Simulation summary

rev-vdW-DF2 gives the Langmuir–Hinshelwood step cyclo[C(CHCH)CHCHCHCHCH](a) + O(a) → cyclo[C(CHCH)CCHCHCHCH](a) + OH(a) over Ru(10-15) a C-H bond length in the transition state (breaking bond) of 1.46 angstrom, a forming H-O bond distance at the TS of 1.38 angstrom, a ν‡ (magnitude of the imaginary frequency, fixed slab) of 1693 cm⁻¹, a net charge on the adsorbate at the saddle point (Bader partitioning) of -1.66 e and a zero-point energy correction to the forward activation energy of -0.22 eV. rev-vdW-DF2 predicts that the H-transfer step from adsorbed CH3C(CH)CH2 to the Mo(321) surface, CH3C(CH)CH2* → CH3C(CH)CH* + H* has a C-H bond length in the transition state (breaking bond) of 1.46 angstrom, a ν‡ (magnitude of the imaginary frequency, fixed slab) of 805 cm⁻¹, a net charge on the adsorbate at the saddle point (Bader partitioning) of -1.35 e and a zero-point energy correction to the forward activation energy of -0.15 eV. rev-vdW-DF2 gives the reaction cod* + O* → cyclo[CCH2CH2CHCHCH2CH2CH]* + OH* on Rh(211) (cod: 1,5-cyclooctadiene) a C-H bond length in the transition state (breaking bond) of 1.44 angstrom, a forming H-O bond distance at the TS of 1.25 angstrom, a ν‡ (magnitude of the imaginary frequency, fixed slab) of 1649 cm⁻¹, a net charge on the adsorbate at the saddle point (Bader partitioning) of -0.76 e and a zero-point energy correction to the forward activation energy of -0.21 eV. rev-vdW-DF2 predicts that the reaction Ir(EtCp)(cod)* → Ir(cyclo[C(CHCH3)CHCHCHCH])(cod)* + H* on Ir(211) (cod: 1,5-cyclooctadiene) has a C-H bond length in the transition state (breaking bond) of 1.56 angstrom, a ν‡ (magnitude of the imaginary frequency, fixed slab) of 735 cm⁻¹, a net charge on the adsorbate at the saddle point (Bader partitioning) of -0.10 e and a zero-point energy correction to the forward activation energy of -0.12 eV.